Computed values

1. hydrogenated amorphous silicon-carbon alloy (a-SiC:H) with 42 at.% H (model composition Si40C44H60), reaction Si-H + H2S → Si-SH + H2 of one molecule with one Si-H bond, at one 1.49 Å bond picked as typical, with the attacked Si bonded to 2 H and 2 C, and the leaving H to 1 Si, with the molecule beside it, before it reacts: r²SCAN+rVV10 (remark: the glass is a bond-switching model) internuclear distance r between the attacked silicon and the leaving hydrogen 1.49 angstrom, distance between the attacked Si and the S of the molecule 3.62 angstrom, distance between the S of the molecule and the transferred H 1.34 angstrom, distance d between the departing hydrogen and the hydrogen being transferred 3.92 angstrom